First-principles data

HSE06 on r2SCAN geometries gives an In atom (bonded to 6 O at 2.11 to 2.55 Å) in amorphous 1:4:1 indium-gallium-zinc oxide (pristine structure from quench run 5) (remark: such values missed their lab check, which had only other elements; a learned potential made the glass) a ¹¹⁵In NQCC (C_Q) of 170 MHz.
LAK on r2SCAN geometries gives an In atom (neighbours O at 2.08, 2.11, 2.14, 2.29, 2.38 and 2.53 Å; nearest metal In at 3.15 Å; 2.24 Å from the defect) at an O vacancy (charge +2; the missing O was bonded to 3 In; nearest metals In at 2.0 Å, In at 2.0 Å, In at 2.2 Å, In at 3.4 Å and In at 3.4 Å) in amorphous ternary oxide containing indium and zinc in a mole ratio of 2 to 1 (remark: such values missed their lab check, which had only other elements; a learned potential made the glass) a ¹¹⁵In NQCC (C_Q) of 211 MHz and an EFG asymmetry parameter η of 0.58.